Calculated properties

We ran DFT-r2SCAN on CuZnBiS4 [I-4] (at 0.5 GPa) (remark: doubtful) and found that its density of states N(E) averaged over approximately EF ± 0.2 eV is 0.226 states/eV per atom. We ran PBE0@PBE on a sheet of WMoS4 and found that its EA is 3.34 eV. We ran PBE+D3(BJ) on HfGe2SiO8 [#25] (remark: doubtful) and found that its orientationally averaged effective hole mass (harmonic average) is 2.931 m0. When Ti2CaBaO6 [#123] (shear strain of +5.4% between the [110] and [001] directions) is calculated with r2SCAN+D3(BJ)-ATM (remark: doubtful), the orientationally averaged effective hole mass (harmonic average) is 1.225 m0. We ran DFT-PBE on Sn2InAgLi4 [#166] and found that its density of states N(E) averaged over approximately EF ± 0.2 eV is 0.333 states/eV per atom. We ran DFT-r2SCAN on MoW5AlTa [#160] and found that its density of states N(E) averaged over approximately EF ± 0.2 eV is 0.621 states/eV per atom. When AlGaO3 [Pnma] (on the lattice of ScGaO3) is calculated with DFT-r2SCAN (remark: doubtful), the orientationally averaged effective hole mass (harmonic average) is 1.285 m0. We ran MS2 on a 2D sheet of Y2Se3 (at the lattice parameters of Bi2Se3) and found that its ionization potential (IP) is 6.93 eV. We ran MACE-MPA-0+D3(BJ) (machine-learned potential) on PtHfS4 [#10] (-4.5% axial strain along [001] at fixed cross-section) (remark: without LO-TO splitting) and found that its ω_max(Γ) is 358 1/cm. When Ga4In4P5As3 [#8] (Cm ordering, 58% unlike pairs) is calculated with DFT (LDA), the V/N is 23.4 Å³/atom. When MgCaPCl [#160] is calculated with MACE-MPA-0+D3(BJ) (machine-learned potential), the elastic tensor component C11 is 89.80 GPa, the elastic tensor component C12 is 42.09 GPa, the elastic tensor component C13 is 23.23 GPa, the elastic tensor component C33 is 53.18 GPa and the elastic tensor component C44 is 3.58 GPa. When wurtzite MgTe [P63mc] is calculated with HSE03, the calculated smallest direct gap is 3.089 eV. As measured, MgTe (P63mc) has a band gap of 3.49 eV (β, wurtzite, direct). When Cs2MnNiI6 [P-3m1] (-1.2% uniaxial strain along [1-100]) is calculated with DFT-PBE, the maximum local spin moment is 4.302 μB, the E_strained − E_unstrained is 0.301 meV per atom and the stress along the uniaxial loading direction (positive for tension) is -0.183 GPa. When GeSi3O8 [#71] is calculated with DFT-PBE, the calculated bandgap is 3.40 eV. We ran DFT-PBE on NbTaLi2O6 [#25] and found that its formation energy per atom is -2.61 eV atom⁻¹. When Cd5S4Se [#160] is calculated with DFT-PBEsol (remark: doubtful: the differences between the cells may be largely numerical noise or rounding), the CBM effective mass is 0.09 m0.